Calculated properties

formula & space group & case & theory & Seebeck coefficient at 600 K (doping 1e+18 per cm³) [μV/K] & Seebeck coefficient at 600 K (doping 1e+19 per cm³) [μV/K] & Seebeck coefficient at 600 K (doping 1e+20 per cm³) [μV/K] & Seebeck coefficient at 600 K (doping 1e+21 per cm³) [μV/K] \\
\hline
ZnInAlTe3Se & P1 & holes & r2SCAN + spin-orbit coupling & 549 & 356 & 195 & 97 \\